First-principles data

| crystal | symmetry | case | theory | remark | relaxation energy in charge state 0, from the equilibrium geometry of charge state -1 [eV] | Huang–Rhys factor in charge state 0, starting from the geometry of charge state -1 |
|---|---|---|---|---|---|---|
| InGaZnO4 (IGZO) | #10 | Li atom occupying a Zn lattice site (Li_Zn), with its cations ordered, net spin 1 μB at charge 0 and 0 μB at charge -1 | DD-r²SCAN | from an extrapolated curve; such values missed their lab check | 1.42 | 49 |